Crystal & Symmetry & System & Theory & Remark & Result & measured \\
\hline
Rb2TeBr2Cl2I2 & C2/m & - & DFT (r2SCAN) & - & energy of formation -1.27 eV/atom & - \\
ZnRh & - & (110) slab, with a thickness of about 10 Å & hybrid DFT (HSE06) & - & theoretical band gap 0.00 eV & - \\
Ga$_{7}$InTe$_{2}$Se$_{6}$ & P1 & Se$_\text{Te}^{×}$ (next to 1 Ga and 2 In), 32-atom supercell, referenced to the pure elements & r²SCAN+D3(BJ) & doubtful: it includes the strain energy of another functional's geometry & defect formation energy -0.60 eV & - \\
Zr2V3Ir & P63/mmc & - & HSE12s & - & density of states within about 0.4 eV of the Fermi level 0.653 states/eV per atom & - \\
(010)-oriented W$_{2}$VGeSi$_{5}$ surface & Fmm2 & 13.6 Å thin film & r²SCAN+rVV10 & - & theoretical band gap 0.00 eV & - \\
Sc2AlNbO7 & Cm & - & GW (G0W0@r²SCAN) & - & theoretical widest gap near the Fermi level 6.720 eV; theoretical gap between filled and empty levels 6.720 eV & - \\
V7Rh & Im-3m & Fe substituting for Rh, 1 in 4 & HSEsol & - & density of states within about 0.4 eV of the Fermi level 0.866 states/eV per atom & - \\
(010)-oriented Ga$_{2}$InBAs$_{4}$ surface & Cm & 3.9 Å thin film & DFT-PBEsol & - & electron affinity 3.97 eV & - \\
Cu$_{3}$BaO$_{4}$ & Cmmm & Au$_\text{Cu}$ (site 2 of 2), site fraction 1/12 & DFT-PBEsol & - & lattice constant a 5.531 Å; lattice constant b 11.02 Å; lattice constant c 3.913 Å; mean distance from the doped site to its 4 nearest neighbours 2.010 Å; change in volume per atom 1.351 % & - \\
InAuPd$_{4}$ & C2/m & - & hybrid DFT (HSE06) & doubtful: it includes the strain energy of another functional's geometry & energy of formation -0.46 eV/atom & - \\
(10$\bar{1}$0)-oriented GaIn$_{2}$AgSc$_{4}$ surface & R$\bar{3}$m & 7.0 Å thin film & optPBE-vdW & - & work function 3.79 eV & - \\
Sn4GeTe5 & I4 & - & PET-OMAD-S (machine-learned potential) & - & elastic constant C44 7.10 GPa; Poisson's ratio (Hill average) 0.273; longitudinal speed of sound in a polycrystal 3.141 km/s; transverse speed of sound in a polycrystal 1.755 km/s; elastic Debye temperature 187.2 K & Sn0.8Ge0.2Te (alloy, NaCl type, Fm-3m): Debye temperature 130 K (powder, effective value for Sn atoms, cubic phase, p-type, Mössbauer recoilless fraction) \\
Pd$_{8}$Ta & I4/mmm & - & PET-MAD-S 1.6 (machine-learned potential) & - & volume 15.1 Å³/atom & - \\
Nb5Ge & Cmmm & (010) surface, 13.5 Å film & hybrid DFT (HSE06) & doubtful: it includes the strain energy of another functional's geometry & surface energy 2.80 J/m2 & - \\
(010)-oriented orthorhombic beryllium silicon nitride surface & Pna2$_{1}$ & 11.5 Å thin film & HSE12s & - & theoretical smallest direct gap 5.078 eV & - \\
Fe6B2Si & Immm & neutral Si-on-B antisite (9-fold site), 36-atom cell & TM & - & density of states within about 0.4 eV of the Fermi level 0.834 states/eV per atom; spin polarisation near the Fermi level -19.89 %; net spin moment of the cell 37.65 μB; largest spin moment on one atom 1.983 μB & - \\